Simulation summary

SrSbSe2F, two-dimensional crystal | vdW-DF-C09 | ionization energy 5.05 eV
As4SSe3I4 (Pm, monoclinic) | PBE+D3(BJ) | theoretical density 5.387 g/cm3 | average distance from each atom to its closest neighbor 2.600 Å | a-axis lattice constant 8.450 Å | b-axis lattice constant 3.888 Å | c-axis lattice parameter 10.10 Å | β angle of the conventional unit cell 90.28 degrees
ordered Mo0.75W0.25Te2 (Imm2, orthorhombic) | r²SCAN+rVV10 | formation enthalpy -0.25 eV per atom
ordered Sr0.5Ca0.5O (P4/mmm, tetragonal) | DFT-PBE | formation enthalpy -2.80 eV per atom
K2PbCuCl6 (Fm-3m, cubic) | revPBE | formation enthalpy -1.34 eV per atom
ordered Zr0.25Ti0.75O2 (P2, monoclinic) | AM05 | computed VBM–CBM gap 2.79 eV
In2CoNiBi2 (R3m), +2.25% uniaxial strain along [0001] | PET-OMat-S (machine-learned potential) | energy relative to the unstrained structure 1.299 meV/atom | applied uniaxial stress (σ > 0 for tension) 0.832 GPa
ordered Mg0.6Zn0.4O (I4/mmm, tetragonal) | PBEsol+U | effective mass of electrons 0.28 m_0